pristine TiN (100) facet, surface N atom (bonded to 5 Ti, and to Si of the adsorbate; 0.2 Å above the adsorbate-free surface's top heavy atom) beside intact adsorbed SiHCl3, adsorption density 0.86 nm⁻²
functional: r²SCAN ΔSCF on r²SCAN+rVV10 geometries
remark: its lab check passed, but had no case like this; at best metastable, as a reacted form is lower
N 1s binding energy (referenced to the Fermi level, calibrated to one measured line): 397.66 eV
N 1s chemical shift referenced to the substrate's own N 1s line: 0.45 eV
N 1s initial-state shift vs. the substrate line: 0.09 eV
final-state component of the N 1s CLS (referenced to the substrate line): 0.36 eV

diamond cubic elemental silicon (Fd-3m, no. 227), In_Si–Fe_i pair, charge +1, spin 2, about Cs symmetry, nucleus: Si with 4 Si at 2.36 to 2.41 Å and 1 Fe at 2.83 Å, 2.83 Å from the atom with the most spin
functional: r²SCAN on HSE06 geometries
local spin population from Voronoi analysis: -0.009 electrons

α-cristobalite SiO2(101) with 4.9 single silanols per nm², O atom (in Cl3HHfLaO2; bonded to H and La; accepting an H bond from O) of the adsorbed product of the step La-O-H* + HfCl4 → La-O-HfCl3* + HCl (earlier: LaCp3 binds at O-H and loses Cp as CpH, then H2O replaces the grafted group's Cp with OH, releasing CpH (twice)), coverage 0.61 per nm²
functional: HSE06 ΔSCF on r²SCAN+rVV10 geometries
remark: not checked against measurements; the product may have lower forms
ΔEB(O 1s) relative to O bound to 2 H in H2O(g): -3.57 eV

vacant Si site on the Si-terminated (111) facet of OsSi (structure type CsCl), unreconstructed surface, lowest-energy termination
functional: PBEsol
remark: not checked against measurements; this ideal face wouldn't be stable in equilibrium
E_f,eff (300 °C, stoichiometric bulk reference): 1.88 eV

the aqueous conversion of [CeCl(OH)(H2O)6]⁺ (dodecahedral, doublet) to [CeCl(OH)(H2O)4]⁺ (octahedral, doublet), balanced by liquid water
functional: r²SCAN-D4/SMD//B3LYP-D4 with no outer waters
remark: not checked against measurements; Ce's f orbital was held fixed, which can move it by several kJ/mol
change in standard Gibbs free energy at 25 °C: 13.9 kJ mol⁻¹

amorphous In-Ga-Zn oxide (In:Ga:Zn = 10:1:1), In atom (with a share of the trapped electrons; neighbours O at 2.13, 2.14, 2.35 and 2.55 Å; nearest metal In at 2.91 Å; 5.1 Å from the defect) at an O vacancy holding one H (charge -1; as H on metal; the missing O was bonded to 4 In; nearest metals In at 2.2 Å, In at 2.2 Å, In at 2.2 Å, In at 2.3 Å and In at 3.6 Å)
functional: LAK on r²SCAN geometries
remark: such values missed their lab check, which had only other elements; a learned potential made the glass; it may ionize in a larger cell; metals trap two of the electrons, and in HSE06 such forms are almost never as stable as charge +1
C_Q(¹¹⁵In): 366 MHz
EFG asymmetry parameter η: 0.89

missing O atom near the interface of amorphous Al2O3 with amorphous InGaZnO4, 3.2 Å from interface 1 in a-Al2O3, coordinated by 4 Al, EF at the a-InGaZnO4 VBM, chemical potential referenced to O2 molecules
functional: r²SCAN
remark: one site in one model; the defect moves or rebonds away from this site; a lower structure may be missing; not checked against measurements
formation energy of the defect with charge q = +2: 1.16 eV

hydroxylated monoclinic HfO2(-111), with 2.3 terminal OH and 2.3 bridging OH per nm², band of the bend of OH bonded to two Hf and Mo (the higher in wavenumber of 2 such; one mode per cell) at the reacting site after the step Mo(CO)6 → Mo(CO)5* + CO, 1.3 nm² cell
functional: PBEsol
remark: not checked against measurements; the product may have lower forms
IR intensity per cell with the field normal to the surface: 9.7 km/mol